{"compound": "ZnTiF6 (zinc hexafluorotitanate)", "space_group": "R-3", "method": "r2SCAN+U+rVV10", "minimum energy separation to the next conduction band for states near the CBM [eV]": 0.01, "smallest principal value of the conduction-band effective mass tensor [m0]": 12.05, "heaviest principal electron mass [m0]": 32.2, "abs(E_c↑ − E_c↓) [eV]": 0.00, "splitting between the lowest and next conduction bands at the conduction band minimum [eV]": 0.14, "minimum splitting between the top two valence bands near the VBM [eV]": 0.00}